r²SCAN gives phosphorus at the germanium position in ordered Si1.5Ge0.5C in No. 119 (site fraction 1/5) an energy of substitution of -1.04 eV. PBEsol gives zinc-blende GaAs in No. 216 a lattice parameter along the a axis of 5.662 Å, an average distance from each atom to its closest neighbor of 2.452 Å and an average distance from As to its 4 nearest neighbors of 2.452 Å. Experimentally, it has a = 5.653 Å (zincblende, 300 K). r²SCAN gives Al2GeSiO7 (010) in No. 8 (slab thickness = 3.9 Å) a valence band maximum below the vacuum level of 5.96 eV. MS2 gives the (10-11) surface of LaCu2 in P6/mmm (13.2 Å film) a work function Φ of 3.21 eV. MACE-MPA-0 (machine-learned potential) predicts that ordered In0.25Al0.75As (010) in No. 8 (slab thickness = 8.2 Å) has a surface energy per unit area of 0.56 J m-2. PBE gives fcc Cu (110) (slab thickness = 6.3 Å) (remark: doubtful: it includes the strain energy of another functional's geometry) a surface energy per unit area of 1.51 J m-2. Experimentally, Cu (Fm-3m) has a mean surface energy of 1.725 J/m². PBEsol gives ScIn2AlN4 in No. 10 an atomic volume of 11.2 Å3/atom. HSEsol predicts that ordered Sn0.1Si0.4Ge0.5 in No. 8 has a calculated largest gap near EF of 0.871 eV and a calculated highest occupied to lowest unoccupied eigenvalue gap of 0.871 eV. HSE06@PBE predicts that CuAu-ordered Al0.5Ga0.5N in No. 115 has a calculated energy gap of 3.95 eV. HSE03 gives a sheet of ScSbSeTe2 in R3m (2 layers) (remark: doubtful) an electron affinity χ of 4.00 eV. PET-MAD-S 1.6 (machine-learned potential) predicts that Cd3Mg5S5Se3 in No. 8 has a polycrystalline shear modulus in the Voigt-Reuss-Hill approximation of 17.78 GPa, a Hill Young's modulus EH of 48.12 GPa and a frequency of the highest optical mode at Γ in the computed cell of 368.6 cm⁻¹. MACE-MPA-0 (machine-learned potential) gives Hf12CoAgBi4 in No. 189 a C44 of 67.62 GPa, a frequency of the highest optical mode at Γ in the computed cell of 232.2 cm⁻¹, a formation energy referenced to the P-62m phases of Hf6CoBi2 and Hf6AgBi2 of -10.73 meV/atom, a Poisson's ratio (Voigt–Reuss–Hill average) of 0.318, an isotropic aggregate VP of 3.621 km/s and a polycrystalline transverse sound velocity of 1.872 km/s.